DFT results

With DD-RSH-CAM, we obtain for interstitial Ti in B-Ta2O5 (C2/c) (remark: a lower state may be missing; a further charge may be stable; this method missed its lab check) a most positive stable charge state of 4 e. Calculations on K at an interstitial site (K_{i}) in GeSi3 (P-4m2, tetragonal) (an ordered alloy) with DD-RSH-CAM (remark: a lower state may be missing; this method missed its lab check) yield a most positive stable charge state of 1 e and a lowest stable charge state of 0.00 e. With DD-RSH-CAM, we obtain for Sn at the Al position (SnAl) in zinc-blende AlAs (remark: a lower state may be missing; a further charge may be stable; this method missed its lab check) a most positive stable charge state of 1 e. With r²SCAN with HSE06 band edges, we obtain for Cr on Mg's site in MgAl2O4 spinel (Fd-3m) (remark: a charge may not be stable; the carriers may be the host's own; this method missed its lab check) a most positive stable charge state of 4 e. With HSE06, we obtain for Re on Ga's site in wurtzite GaN (P63mc) (remark: a further charge may be stable; a charge may not be stable) a most positive stable charge state of 4 e. Calculations on C on Te's site in rhombohedral Sb2Te3 (R-3m) (on the 6c site with 3 Sb neighbours at a mean 3.00 Å) with r²SCAN+rVV10 with HSE06 band edges (remark: a further charge may be stable; this method missed its lab check) yield a most positive stable charge state of 0.00 e and a lowest stable charge state of -2 e. With r²SCAN+rVV10 with HSE06 band edges, we obtain for C at the Sb position (CSb) in antimonselite (Sb2Se3) (on the 4c site with 5 Se neighbours at a mean 2.84 Å) (remark: this method missed its lab check) a most positive stable charge state of 1 e and a lowest stable charge state of -1 e. Calculations on Mg on Cd's site in zinc-blende CdS (F-43m) with DD-RSH-CAM (remark: a charge may not be stable; a further charge may be stable) yield a most positive stable charge state of 2 e and a lowest stable charge state of 0.00 e. Calculations on Ta at the Al position (TaAl) in In3AlAs4 (P-43m, cubic) (an ordered alloy) with DD-RSH-CAM yield a most positive stable charge state of 2 e and a lowest stable charge state of 0.00 e. Calculations on As at a substitutional site (AsC) in diamond (C) with r²SCAN with HSE06 band edges (remark: a further charge may be stable; this method missed its lab check) yield a most positive stable charge state of 1 e and a lowest stable charge state of 0.00 e. Calculations on Ta at the W position (TaW) in 2H-WS2 with r²SCAN+rVV10 with HSE06 band edges (remark: a further charge may be stable; this method missed its lab check) yield a most positive stable charge state of 0.00 e and a lowest stable charge state of -1 e. Calculations on Cr at the Ge position (CrGe) in zinc-blende GeSi with DD-RSH-CAM (remark: this method missed its lab check) yield a most positive stable charge state of 0.00 e and a lowest stable charge state of -1 e. With HSE06, we obtain for O at an interstitial site (O_{i}) in hexagonal BN (remark: a further charge may be stable; a lower state may be missing; this method missed its lab check) a most positive stable charge state of 0.00 e and a lowest stable charge state of -2 e. With r²SCAN with HSE06 band edges, we obtain for Rh at the Si position (RhSi) in 4H-SiC (on the 2b site with 4 C neighbours at a mean 1.89 Å) a most positive stable charge state of 1 e and a lowest stable charge state of -2 e. Calculations on Mo at an interstitial site (Mo_{i}) in cubic Y2O3 with r²SCAN with HSE06 band edges (remark: a lower state may be missing; a further charge may be stable) yield a most positive stable charge state of 6 e and a lowest stable charge state of 0.00 e. Calculations on P at the Mg position (PMg) in rutile MgF2 with HSE06 yield a most positive stable charge state of 3 e and a lowest stable charge state of -3 e. Calculations on Co at a substitutional site (CoSi) in diamond cubic Si (Fd-3m, cubic) with r²SCAN with HSE06 band edges (remark: a further charge may be stable; this method missed its lab check) yield a most positive stable charge state of 1 e and a lowest stable charge state of -1 e. Calculations on B at the Zr position (BZr) in HfZrO4 (P2_1, monoclinic) (an ordered alloy) with HSE06 (remark: not checked against measurements) yield a most positive stable charge state of 3 e and a lowest stable charge state of -1 e. With HSE06, we obtain for Ru at an interstitial site (Ru_{i}) in rhombohedral GeTe (remark: a lower state may be missing; a further charge may be stable; a charge may not be stable; this method missed its lab check) a most positive stable charge state of 1 e. Calculations on interstitial Au in wurtzite ZnO (P63mc) with HSE06 (remark: a lower state may be missing; a further charge may be stable; this method missed its lab check) yield a most positive stable charge state of 1 e and a lowest stable charge state of 0.00 e. Calculations on Si at an interstitial site (Si_{i}) in α-As2Te3 (C2/m, monoclinic) with r²SCAN+rVV10 with HSE06 band edges (remark: a lower state may be missing; a further charge may be stable; this method missed its lab check) yield a most positive stable charge state of 2 e. Calculations on Mo at the Al position (MoAl) in GaAl7N8 (Cm, monoclinic) (an ordered alloy, on the 4b site with 4 N neighbours at a mean 1.89 Å) with DD-RSH-CAM yield a most positive stable charge state of 3 e and a lowest stable charge state of -2 e. Calculations on Sn at the Sc position (SnSc) in ScAl7N8 (Cm, monoclinic) (an ordered alloy) with DD-RSH-CAM (remark: a further charge may be stable; this method missed its lab check) yield a most positive stable charge state of 1 e and a lowest stable charge state of -1 e. With r²SCAN with HSE06 band edges, we obtain for Sb at the Sn position (SbSn) in rutile SnO2 (remark: a further charge may be stable; this method missed its lab check) a most positive stable charge state of 1 e and a lowest stable charge state of 0.00 e. Calculations on Na at an interstitial site (Na_{i}) in Pb2ZrTiO6 (R3m, rhombohedral) with r²SCAN with HSE06 band edges (remark: a lower state may be missing; a further charge may be stable) yield a most positive stable charge state of 1 e and a lowest stable charge state of 0.00 e. With HSE06, we obtain for Rh at the In position (RhIn) in ZB InP (remark: a charge may not be stable) a most positive stable charge state of 2 e. Calculations on Y at the B position (YB) in zinc-blende BP (F-43m, cubic) with DD-RSH-CAM (remark: a charge may not be stable) yield a most positive stable charge state of 2 e. With r²SCAN with HSE06 band edges, we obtain for Re at the Si position (ReSi) in beta-Si3N4 a most positive stable charge state of 2 e and a lowest stable charge state of -4 e. Calculations on Ru at an interstitial site (Ru_{i}) in ceria (CeO2) with r²SCAN with HSE06 band edges (remark: a further charge may be stable; a lower state may be missing) yield a most positive stable charge state of 4 e and a lowest stable charge state of 1 e. With HSE06, we obtain for Pb at the Ga position (PbGa) in cubic GaAs (remark: this method missed its lab check) a most positive stable charge state of 1 e and a lowest stable charge state of 0.00 e. Calculations on N at an interstitial site (N_{i}) in B4C (Cm, monoclinic) with r²SCAN with HSE06 band edges (remark: a lower state may be missing) yield a most positive stable charge state of 0.00 e and a lowest stable charge state of -1 e. Calculations on F at an interstitial site (F_{i}) in macedonite (PbTiO3) with DD-RSH-CAM (remark: a lower state may be missing; a charge may not be stable; this method missed its lab check) yield a most positive stable charge state of 3 e.